Task: estimate the r2SCAN meta-GGA result for a neutral Sc vacancy in Sc3Zr3FeBi2 [P-62m] (27-atom cell).
Answer: density of states within about 0.4 eV of the Fermi level 0.936 states/eV per atom

Q: What does DFT (PBEsol) give for the (100) facet of Hf2TaNbGe2 [Immm] (7.6 Å thick film)?
A: The surface energy is 2.53 J/m2.

Task: estimate the HSEsol result for Ba3Mg4La [P4/mmm].
Answer: calculated band gap 0.00 eV

Q: What does HISS give for LaPd4Sn2 [I4/mcm]?
A: The density of states within about 0.4 eV of the Fermi level is 0.389 states/eV per atom.

Q: What does r2SCAN meta-GGA give for the (11-20) surface of CoAg2Al2 [R3m] (4.2 Å film)?
A: The work function is 4.45 eV.

Q: What does DFT-LDA give for MnPd6Ni [P4/mmm]?
A: The density of states within about 0.4 eV of the Fermi level is 1.439 states/eV per atom, the spin polarisation near the Fermi level is -13.54 % and the largest spin moment on one atom is 3.814 μB.

Task: estimate the r²SCAN+SOC result for HfNbN2 [Pbcm].
Answer: calculated band gap 0.00 eV

Task: estimate the mBEEF result for Tl3In5Te4 [P3m1].
Answer: density of states within about 0.4 eV of the Fermi level 0.175 states/eV per atom